Simulation summary

Crystal & System & Theory & Remark & Result \\
\hline
otherwise Cl-covered Si(001)-2×1 & reaction SnH4(g) → SnH3* + H* (dissociative adsorption) at the two atoms of one dimer (bare Si and bare Si), 2.36 nm² cell & RPBE//r²SCAN+rVV10 & r2SCAN+rVV10 missed its lab check on barriers & activation energy E$_a$ measured from the adsorbed state 0.02 eV; E(TS) − E(separated reactants) -0.27 eV; reverse barrier height 1.65 eV \\
α-cristobalite SiO2(101) with 4.9 single silanols per nm² & reaction Ga-O-H* + Hf(NMe2)4 → Ga-O-Hf(NMe2)3* + HNMe2 (next cycle's ligand exchange; following O-H* + GaMe3 → O-GaMe2* + CH4 and then O-GaMe2* + H2O → O-GaMe(OH)* + CH4 and then O-GaMe(OH)* + H2O → O-Ga(OH)2* + CH4; the grafted Ga is bonded to one O and one OH of the surface), 1.63 nm² cell & r²SCAN+rVV10 & this method missed its lab check on barriers; a barrierless path may exist; a lower path may exist; other bonds change too & activation energy from the start of the reaction path 0.44 eV; apparent barrier referenced to separated reactants -1.65 eV; activation energy of the reverse reaction starting from the adsorbed products 1.38 eV; overall reaction barrier, maximum energy rise from any state to a subsequent state, including product desorption 1.70 eV \\